Simulation summary

Task: estimate the r2SCAN+rVV10 result for the polar Pca2₁ phase of HfO<sub>2</sub> with 3.12 cat.% Ca and compensating vacancies on 1.56% of O sites (coherent with the (111) plane of the polar phase at +3% biaxial strain, in its own most stable orientation, one SQS supercell (Hf<sub>31</sub>CaO<sub>63</sub>)).
Answer: volume per cation 34.37 Å3 and in-plane film stress, averaged over the two in-plane directions (tensile > 0) 8.9 GPa

Task: estimate the PBEsol result for the perovskite phase of SrTiO<sub>3</sub> ((001) film clamped to the lattice of SrIrO3, space group Ima2, pseudocubic axes a ≤ b, single domain at 0 K and fixed strain) (remark: the same calculation in r2SCAN+rVV10 missed its lab check; a very soft mode makes the permittivity uncertain normal to the film; the cell is polar, so this may be a frozen ferroelectric's response; omits the quantum motion that keeps real SrTiO3 non-polar).
Answer: Tr(ε<sub>static</sub>)/3 191, static dielectric constant perpendicular to the film 288, total (electronic + ionic) dielectric constant along a 143, total (electronic + ionic) dielectric constant along b 143 and static dielectric constant along c 288

Q: What does r2SCAN + SOC give for A15 Nb3Os in Pm-3n (r2SCAN structure)?
A: The ρ₀λ figure of merit in the constant-mean-free-path approximation is 11.1 ×10⁻¹⁶ Ω m².

Task: estimate the PBEsol result for an ordered alloy with Mg on 1 of 16 Si sites in Si in Fd-3m (neutral Si15Mg cell of symmetry F-43m, in shear on (111) along [11-2], other stresses relaxed) (remark: not checked against measurements; the functionals may not fail in the same way; earlier instabilities weren't tested; the crystal gives way abruptly).
Answer: ideal shear strength (first maximum of the true stress) 1.25 GPa and engineering shear strain at peak shear stress 4.8 %

Task: estimate the RPBE//rev-vdW-DF2 result for an adlayer of atomic F on Si-terminated PtSi(011) (axes b < a < c) (1.58 nm² cell) (remark: not checked against measurements; the surface itself rearranges; at best metastable in rev-vdW-DF2; may be far too high, as forms that rebuild the surface were set aside).
Answer: average formation energy per adsorbed species at 11.4 per square nanometre, relative to F<sub>2</sub> in the gas phase -3.39 eV

Q: What does PBEsol on rescaled r2SCAN geometries give for NbP in I41md (remark: not checked against measurements)?
A: The bulk Sharvin conductance per unit area in the [110] direction at 300 K is 0.0720 ×10¹⁵ S/m².

Task: estimate the RPBE//rev-vdW-DF2 result for the BO* → B* + O* step on silicon-terminated C54-TiSi<sub>2</sub>(111) (remark: the surface itself rearranges).
Answer: forward barrier E<sub>a</sub>,fwd, referenced to the adsorbed reactant 1.37 eV

Task: estimate the optB88-vdW//rev-vdW-DF2 result for the reaction H2* → 2 H* on Ir(111) precovered with 7.8 CH per nm² (1.03 nm² cell) (remark: the same calculation in rev-vdW-DF2 missed its lab check on clean surfaces' barriers; a stray imaginary mode, so a lower structure may lie near; the saddle is mainly another motion than the bond's breaking).
Answer: forward barrier E<sub>a</sub>,fwd, referenced to the adsorbed reactant 0.36 eV, reverse barrier height, E<sub>b</sub>,rev, from products at infinite separation on the surface 0.81 eV and E<sub>a</sub>,app (from the gas-phase reactant) 0.19 eV

Q: What does PBEsol give for W vacancy hopping in bcc tungsten (path: a nearest-neighbour hop) (remark: this method missed its lab check)?
A: The lowest eigenvalue of the saddle-point elastic dipole tensor relative to the orientation-averaged ground state (positive for lattice expansion) is -5.0 eV, the intermediate principal component of the activation elastic dipole, saddle point minus orientation-averaged ground state (positive if it expands the crystal) is 4.3 eV and the highest principal value of the activation elastic dipole tensor (saddle point minus orientation-averaged ground state, positive for expansion) is 4.3 eV.

Task: estimate the r2SCAN result for an O atom (of a hydroxyl; neighbours Zn at 1.98 Å (which has 5 O), Ga at 2.02 Å (5 O); H at 0.964 Å; 0.96 Å from the defect) at interstitial H (charge -1; as a hydroxyl; nearest metals Zn at 2.5 Å, Ga at 2.5 Å, In at 2.6 Å, Zn at 2.6 Å and Zn at 2.9 Å) in amorphous In-Ga-Zn oxide (In:Ga:Zn = 1:3:6) (remark: not checked against measurements; a learned potential made the glass; metals trap two of the electrons, and in HSE06 such forms are almost never as stable as charge +1; includes a lasting rearrangement of the glass; without the cell's charged background, about 0.2 eV higher per unit of positive charge; with the core hole its sign may differ).
Answer: initial-state O 1s core-level binding energy shift relative to the O average in the defect-free film 0.03 eV and initial-state oxygen 1s core-electron binding energy minus that of the same atom without the defect 0.47 eV

Task: estimate the B2GP-PLYP-D3(BJ)//ωB97X-D3(BJ) result for the gas-phase dissociative electron attachment e⁻ + Mg(tBu)Cl → MgCl + tBu⁻ (remark: not checked against measurements).
Answer: thermodynamic energy threshold E<sub>thr</sub> at 0 K 2.14 eV

Q: What does optB88-vdW//rev-vdW-DF2 give for O-O bond scission in adsorbed O<sub>2</sub> to give 2 O* on Cu(111) (remark: not checked against measurements)?
A: The Δ<sub>r</sub>E for separately adsorbed species is -2.51 eV.

Task: estimate the PW6B95-D3(BJ)//ωB97X-D3(BJ) result for the reactant complex of the gas-phase reaction Al(CH3CH(CH3)O)(CH3)2 + Si(NH2)4 → Al(NHSi(NH2)3)(CH3)2 + CH3CH(CH3)OH (singlet; second reactant: a molecular model of an amino group; surface modeled: silicon nitride) (remark: not checked against measurements).
Answer: H(298 K) − ΣH(free reactants, 298 K) -115.1 kJ/mol

Task: estimate the rev-vdW-DF2 result for the reaction CpH* → (Cp)* + H* on Mo/N-terminated β-Mo2N(001).
Answer: stretched C-H bond length in the TS geometry (bond breaking) 1.56 Å, magnitude of the TS imaginary frequency with the slab atoms held fixed 946 cm^-1, Q<sub>ads</sub>^TS (Bader, net) -0.80 e and ZPVE correction to the forward barrier height -0.13 eV

Task: estimate the optB88-vdW on rev-vdW-DF2 geometries result for an ordered monolayer of the thiol C12H26S (R-SH → RS* + H*, R = dodecyl, H* on a surface anion) on clean Cu<sub>2</sub>O(111) surface (remark: not checked against measurements; a non-stoichiometric surface may be more stable; a small difference, which magnifies errors; at one density or more, the molecules pull a cation off the surface, and may etch it; at one density or more, includes a rearrangement of the surface).
Answer: incremental reaction energy per added molecule (3.23 → 4.84 nm⁻², negative if exothermic) -3.0 eV

Task: estimate the r2SCAN with half a core hole result for an O atom (neighbours Ga at 1.86 Å (which has 4 O), Zn at 1.93 Å (4 O), In at 2.28 Å (5 O), In at 2.63 Å (4 O); 2.73 Å from the defect) at an O vacancy (charge 0; the missing O was bonded to 2 In and 2 Zn; nearest metals In at 1.8 Å, In at 2.2 Å, Zn at 2.4 Å, Zn at 3.0 Å and Zn at 3.4 Å) in amorphous In-Ga-Zn oxide (In:Ga:Zn = 1:1:4) (remark: such values missed their lab check; a learned potential made the glass; it may ionize in a larger cell).
Answer: O K-edge XAS onset shift vs. the same atom in the defect-free structure -0.96 eV and O K-edge NEXAFS centroid shift referenced to the same atom without the defect -0.64 eV